crystal	space group	system	functional	result
TaNb2MoAs4	P1, #1	-	HSE06	density of states within about 0.4 eV of the Fermi level 0.330 states/eV per atom; energy of mixing from NbMoAs2 and TaNbAs2 in the Pc structure 3.331 meV/atom
MgScPdNi	F-43m, #216	neutral palladium-on-nickel antisite defect, cell size N_atoms = 32	HSE06	density of states within about 0.4 eV of the Fermi level 0.485 states/eV per atom
TiSnPt2Se8	P3m1, #156	aluminum substituting for tin, on 1 of 4 sublattice sites	OFR2	density of states within about 0.4 eV of the Fermi level 0.278 states/eV per atom
Mo2InGaO8	Imm2	-	BEEF-vdW	density of states within about 0.4 eV of the Fermi level 0.319 states/eV per atom; spin polarisation near the Fermi level 57.02 %; largest spin moment on one atom 1.181 μB
Mg2Hf2Zr	I4/mmm, #139	neutral zirconium vacancy, cell size N_atoms = 25	MS-B86bl	density of states within about 0.4 eV of the Fermi level 0.842 states/eV per atom
MgSc2Zn	P4/mmm	neutral Mg vacancy, 32-atom cell	PBEsol	density of states within about 0.4 eV of the Fermi level 0.987 states/eV per atom
TiPt4Se10	P-3m1	Bi substituting for Pt (site 1 of 2), 1 in 12	r2SCAN+D3(BJ)-ATM	density of states within about 0.4 eV of the Fermi level 0.240 states/eV per atom
PtPd4Cu3	Pmma, #51	-	HSEsol	density of states within about 0.4 eV of the Fermi level 0.459 states/eV per atom
V3Cr4	R3m, #160	manganese substituting for vanadium (site 1 of 3), on 1 of 12 sublattice sites	r2SCAN	density of states within about 0.4 eV of the Fermi level 0.716 states/eV per atom
FePd3	I4/mmm, #139	molybdenum substituting for iron, on 1 of 8 sublattice sites	r2SCAN	density of states within about 0.4 eV of the Fermi level 0.675 states/eV per atom; spin polarisation near the Fermi level -28.28 %; net spin moment of the cell 28.74 μB; largest spin moment on one atom 3.568 μB
Hf2SnSb3	P-4m2	neutral C interstitial, 24-atom cell	BLYP	density of states within about 0.4 eV of the Fermi level 0.316 states/eV per atom
In6GaN2As5	Cm, #8	tin substituting for indium (site 2 of 6), on 1 of 18 sublattice sites	r2SCAN+rVV10	density of states within about 0.4 eV of the Fermi level 0.082 states/eV per atom